Formula  System  Functional  Remark  E_seg relative to a substitutional site in bulk Rh (negative if bound) [eV]
Co at the Σ5 (210)[001] symmetric tilt grain boundary in fcc Rh  substituting for Rh 1.2 Å from the boundary plane, one solute atom per 0.81 nm²  DFT-r2SCAN  this method missed its lab check  -0.26